Calculated properties

Crystal & Symmetry & Case & Method & Ionization potential [eV] \\
\hline
AlGa$_{2}$N$_{3}$ & #36 & (100) facet, 9.5 Å thick film & r²SCAN & 6.11 \\
In2Ga3Sb5 & I-4m2 & (100) surface, 6.7 Å film & r2SCAN+rVV10 & 4.74 \\
BaCuBi & #109 & (110) facet, 8.3 Å thick film & r²SCAN & 3.53 \\
ordered In$_{0.4}$Al$_{0.6}$N & #5 & (100) facet, 7.3 Å thick film & N12 & 3.80 \\